First-principles data

## diamond cubic Si, substitutional O atom (OSi), charge 0, atom: Si with 4 Si at 2.34 to 2.35 Å, 3.2 Å from the defect
PBEsol ΔSCF on r2SCAN geometries results
remark: such values missed their lab check; one k-point can split like atoms by about 0.3 eV; the frozen core may make Si's shifts 10 to 20% too large
Si 2p BE shift vs. pristine crystal: -0.12 eV

## atomic H adsorbed on Si-terminated MnP-type RhSi(011) (axes b < a < c)
RPBE//rev-vdW-DF2 results
remark: the same calculation in rev-vdW-DF2 missed its lab check
E_form (ref. H2(g)): -0.22 eV

## low-density a-InGaZnO4 model with ρ = 4.75 g·cm⁻³, In atom (bonded to 5 O at 2.03 to 2.21 Å), quenched, defect-free, sample ID 8
r2SCAN with semicore states results
remark: such values missed their lab check, which had only other elements; a learned potential made the glass
quadrupole coupling constant C_Q of ¹¹⁵In: -272 MHz

## free-standing graphene sheet with a six-atom vacancy (one ring), N substituted at its 6 edge sites and one HCl molecule on top, at the bottom of the physisorption potential well
r2SCAN+rVV10 results
Cl-H bond length in the molecule: 1.294 Å
maximum atomic displacement Δr_max within the membrane: 0.02 Å
net magnetic moment: 0.00 μ_B

## a-Ta2O5 (4.7 OH/nm²), band of the O-H stretch of hydrogen-bonded OH bonded to Ta (one mode per cell), simulation cell of 1.3 nm²
r2SCAN+rVV10 results
remark: one small patch, and a learned potential made the glass
mean internuclear distance r of the bonds taking part in the stretch: 0.979 Å
longitudinal Cartesian force constant between the bonded atoms: 41.9 eV/Å²
H···O hydrogen-bond length: 1.94 Å

## 2H-WS2 (P63/mmc), K atom occupying a W lattice site (KW)
r2SCAN+rVV10 with HSE06 band edges results
remark: not converged with the cell's size; a lower state may be missing
E(-/2-) - E_VBM: 0.83 eV
E_CBM - E(-/2-): 0.75 eV

## gaseous GaClI2⁻, doublet, anion of: chlorodiiodogallium
ωB97X-D3(BJ) results
Hirshfeld partial charge on gallium: 0.08 e
Hirshfeld partial charge on chlorine: -0.37 e
Hirshfeld partial charge on each iodine atom: -0.36 e
Hirshfeld atomic spin population of gallium: 0.60
Hirshfeld atomic spin population of chlorine: 0.09
unpaired spin population on each iodine from Hirshfeld analysis: 0.15

## Mo(110)-(2×1) with 0.5 ML of O in threefold hollow sites, Si atom (bonded to 3 H and N; Si-N 1.73 Å; one of 2 alike) of intact adsorbed trisilylamine, adsorbed at a surface density of 0.89 × 10¹⁴ per cm²
r2SCAN ΔSCF on r2SCAN+rVV10 geometries results
remark: its lab check passed, but had no case like this; at best metastable, as a reacted form is lower
Si 2p3/2 binding energy (referenced to the Fermi level, calibrated to one measured line): 101.06 eV

## beta-Si3N4, Ca atom occupying a Si lattice site (CaSi), defect charge -2, conc. 1E20 cm-3, w/o free-carrier scattering, directional avg.
HSE06 (partly with r2SCAN force constants) + T-matrix and Boltzmann transport results
remark: the same calculation in r2SCAN missed its lab check on dopants that give free carriers; the defect's scattering is probably a little low; this method makes the pure crystal's conductivity far too high
phonon thermal conductivity at room temperature with defect-induced force-constant changes but no mass difference: 60.0 W/mK

## cubic Y2O3, interstitial H atom (H_i), charge 0, spin 1/2, about C3 symmetry, nucleus: Y with 6 O at 2.25 to 2.33 Å, 4.2 Å from the atom with the most spin, mean of 3 alike
hybrid DFT (HSE06) results
remark: this charge is never the stable one
Voronoi atomic spin population ρ: 0.000 electrons

## M-phase (P21/c) HfO2 (111) film with 2 layers of metal ions and vacuum on both sides, clean surface
HSE06 on r2SCAN+rVV10 geometries results
remark: not checked against measurements; the k-mesh can miss a band edge
bulk-referenced electron affinity (average of the two surfaces): 2.40 eV

## gas-phase dissociative electron attachment e⁻ + MoO2Cl(OtBu) → MoO2Cl⁻ + OtBu
PBE0-D3(BJ)//ωB97X-D3(BJ) results
remark: not checked against measurements; a ground state's spin is unsure
E_th (thermochemical, 0 K): 1.80 eV

## aqueous cleavage of the Hf-N bond of Hf(NH2)3-NHHf(NH2)3 (a cluster model of a nitrogen-rich nitride of Hf) by HCl, via initial addition of the incoming ligand to the metal, 1 M etchant as a preformed complex, 3 added explicit waters
LC-ωPBE-D3(BJ)/SMD//B3LYP-D4 results
remark: this method missed its lab check; the change with temperature is unreliable; rough, as its top isn't a saddle; the metal has fewer neighbors than in many solids, so may react far more easily than its film; the metal may hold too few waters; ωB97M-V's barriers on metals are below measured ones; forms with a further bridge, which can be much lower, were left out
log10 k (Eyring, per bond, k in s⁻¹, 80 °C, 1 M preassociated etchant): 3.8

## the gas-phase dissociative ionization e⁻ + CH2FI → CHFI + H⁺ + 2 e⁻
B2GP-PLYP-D3(BJ)//ωB97X-D3(BJ) results
remark: this method's mean absolute error is over its lab check's limit
E_th (thermochemical, 0 K): 17.70 eV

## SiBr2Cl2(a) → SiBr2Cl(a) + Cl(a) on the Si-terminated (112) face of the tetragonal polymorph of WSi2
r2SCAN+rVV10//rev-vdW-DF2 results
remark: the same calculation in rev-vdW-DF2 missed its lab check; a lower path, on which other bonds change too, may exist
barrier height from the adsorbed reactant to the transition state: 0.90 eV
transition-state energy referenced to the vapour-phase reactant: 0.40 eV

## the aqueous cleavage of the Si-O bond of Si(OH)3-OSiH3 (a cluster model of SiO2) by HF, 6 further explicit waters, etchant at 1 mol/L, associative path
PBE0-D3(BJ)/SMD//B3LYP-D4 results
remark: this method missed its lab check
reactant-complex free energy at 25 °C, referenced to the free reactants: 12.5 kJ/mol
relative Gibbs energy of TS1 (Si-F formation, 25 °C, separated reactants taken as zero): 59.6 kJ/mol
Gibbs free energy of the first intermediate (adduct) relative to the separated reactants at 25 °C: 40.6 kJ/mol
ΔG(separated reactants → TS2) at 25 °C (H transfer): 41.8 kJ/mol
ΔG(separated reactants → adduct Int2) at 25 °C: 44.3 kJ/mol
ΔG(separated reactants → product complex) at 25 °C: 9.7 kJ/mol